PBEsol+D3 run on ordered AlClI0.5Br1.5 [P1] (remark: doubtful: it includes the strain energy of another functional's geometry) finished: E_mix (ref. AlClBr2 and AlClI2, both P1) = 6.638 meV per atom
r²SCAN+D4 run on ordered AlClI1.5Br0.5 [P1] (remark: doubtful: it includes the strain energy of another functional's geometry) finished: E_mix (ref. AlClBr2 and AlClI2, both P1) = 10.14 meV per atom